Computed values

ThCo2B2 (space group Fddd, #70) / r²SCAN / cell volume per atom: 12.6 Å³/atom
Ba3AlO (space group Pm-3m, #221) / r²SCAN+rVV10 / largest local moment: 0.31 μ_B / Js: 0.05 T / abs((N_↑ − N_↓)/(N_↑ + N_↓)) at EF: 39 % / energy of the lowest non-ferromagnetic order relative to the ferromagnetic state: 6 meV per magnetic atom
Cr2O4F (space group C2/c, #15) / GGA-PBE / calculated density: 3.27 g/cm^3 / ΔE vs. competing phases: -37 meV/atom / atomisation energy per atom: 5.12 eV per atom
AlTiTaO6 (space group P2, #3) / r²SCAN / cell volume per atom: 10.1 Å³/atom
CuBe2Cr3O12 (space group C2) / GGA-PBE / calculated density: 2.67 g/cm^3 / ΔE vs. competing phases: 19 meV/atom / atomisation energy per atom: 5.18 eV per atom / electronic DOS g(EF): 0.12 per eV per atom
Zr6CuAl (space group Fm-3m, #225) / GGA-PBEsol / calculated density: 6.70 g/cm^3 / electronic DOS g(EF): 0.69 per eV per atom
CaInAlTe4 (space group I-4, #82) / r²SCAN+rVV10 / cell volume per atom: 35.4 Å³/atom
α-KNO3 (space group Pnma, #62) / GGA-PBE / computed Eg: 3.22 eV